DFT results

| Crystal | Space group | Theory | Result |
|---|---|---|---|
| La2CuSe | Cmcm | r2SCAN+rVV10 | 4p orbital population per Se atom (occupied states) 4.4; barycentre of the filled part of the Se 4p band referenced to the Fermi energy -4.34 eV |
| triclinic C<sub>11</sub>H<sub>16</sub>Cu<sub>3</sub>N<sub>6</sub>OS<sub>3</sub> | P-1 | r2SCAN+rVV10 | 3d orbital population per Cu atom (occupied states) 9.6; copper 3d band centre (filled states only, valence band top at zero) -2.08 eV; 2p orbital population per C atom (occupied states) 2.7; carbon 2p band centre (filled states only, valence band top at zero) -6.28 eV; 2p orbital population per O atom (occupied states) 4.5; oxygen 2p band centre (filled states only, valence band top at zero) -5.21 eV |
| Li4CuPu3Se8 | C2/m | r²SCAN | 3d orbital population per Cu atom (occupied states) 9.6; barycentre of the filled part of the Cu 3d band referenced to the Fermi energy -2.48 eV; 6d orbital population per Pu atom (occupied states) 2.2; 5f orbital population per Pu atom (occupied states) 5.3; barycentre of the filled part of the Pu 5f band referenced to the Fermi energy -1.21 eV; 4p orbital population per Se atom (occupied states) 4.7 |
| Ca3Ni2Zn2As4 | P-3m1 | r²SCAN | 3d orbital population per Ni atom (occupied states) 9.0; barycentre of the filled part of the Ni 3d band referenced to the Fermi energy -1.41 eV; 3d orbital population per Zn atom (occupied states) 10; barycentre of the filled part of the Zn 3d band referenced to the Fermi energy -7.31 eV; 4s orbital population per As atom (occupied states) 1.7; barycentre of the filled part of the As 4s band referenced to the Fermi energy -11.10 eV |